DFT results

* PtB (P6₃/mmc): DFT (r2SCAN) density 14.13 g/cm³, cohesive energy 6.08 eV/atom, states at Fermi level 0.069 per eV per atom [experiment: PtB (hexagonal, P63/mmc): density 17.25 g/cm³ (theoretical density from lattice)]
* Pt3HgIn2 (P-6m2): r2SCAN+rVV10 formation energy -0.44 eV per atom
* pyrochlore Y2Ge2O7 (Fd-3m): DFT (r2SCAN) density-of-states mass of the electrons 0.34 mₑ, electron mass in the lightest direction 0.35 mₑ, electron mass in the heaviest direction 0.35 mₑ, electrons' distance to the next band at their edge 1.54 eV, density-of-states mass of the holes 11.00 mₑ, hole mass in the lightest direction 2.58 mₑ
* Tl₃YF₆ (Fm-3m): HSE06, of the electrons alone, at long wavelengths birefringence 0.000, refractive index 1.630